MgHg2Te3 in I-4m2, -1.6% uniaxial strain along [110]; DFT (PBEsol); volume 34.1 Å³/atom
rock-salt ScN in Fm-3m, +3% biaxial strain in the (001) plane; DFT (PBE); lowest optical phonon at the zone centre (negative if imaginary) 183.9 cm⁻¹
trigonal HgZnSe₂ in No. 156; optB88-vdW; formation energy -0.38 eV/atom
tetragonal Hf₂ZrTiO₈ in No. 82, -1.2% equibiaxial strain in (100); r²SCAN+D3(BJ); hole mass (harmonic mean over directions) 1.688 m_e; energy relative to the unstrained cell 3.613 meV/atom; mean in-plane stress, positive in tension -4.994 GPa
MnFe3Ni3Co in Pmm2, at 3 GPa; MACE-MPA-0 (machine-learned potential); volume 11.4 Å³/atom
monoclinic ScTaO₄ in No. 4, under biaxial strain of +4.5% in the (100) plane, other dimensions fixed; HSE06 hybrid DFT; computed band gap 4.66 eV
rhombohedral Hg₂SeTe in No. 160; AM05; lowest optical phonon at the zone centre (negative if imaginary) 24.61 cm⁻¹
monoclinic CoNi₃Si₄ in No. 6, +3% equibiaxial strain in (100); DFT (PBEsol); computed band gap 0.00 eV